First-principles data

[LC-ωPBE] near-interface Si dangling bond backed by three O, SiO2 on Si(001), 3.1 Å into the amorphous SiO2 from interface 1, total charge 0, reaction: Si• + NH3 → Si-NH2 + H (remark: one path at one site in one model; the bonds that change differ from those named; not checked against measurements): ETS relative to neutral DB + NH3(g) = 0.26 eV